{"compound": "AuGa", "system": "(001)-oriented film, roughly 9 Å in thickness, outermost Ga sites occupied by In", "method": "DFT-PBEsol", "remark": "doubtful", "N(E) within ~0.2 eV of EF [states/eV per atom]": 0.383}
{"compound": "ordered SnS1.25Se0.75", "space_group": "P3m1", "system": "Bi replacing Sn (Bi_{Sn}) (site 4 of 4), 8.33% Bi substitution", "method": "PBE+D3(BJ)", "lattice constant a [Å]": 3.738, "cell parameter along the c axis [Å]": 23.57, "average distance from the impurity site to the 6 nearest atoms [Å]": 2.829, "change in average atomic volume [%]": 0.588}
{"compound": "TiGe3Si2N8", "space_group": "Pm", "system": "C substituting for N (site 2 of 8), 1 in 24", "method": "PBE+rVV10L", "remark": "doubtful: it includes the strain energy of another functional's geometry", "substitutional energy [eV]": 3.4}
{"compound": "ordered AlP0.4As0.6", "space_group": "R3m", "system": "Zn replacing Al (Zn_{Al}) (site 2 of 5), substituted fraction x = 1/20", "method": "DFT-r2SCAN", "remark": "doubtful: the moment doesn't fit the electron count, so bands are partly filled on this k-mesh", "total magnetic moment per cell [μ_B]": 0.549, "highest spin magnetic moment among all atomic sites [μ_B]": 0.064}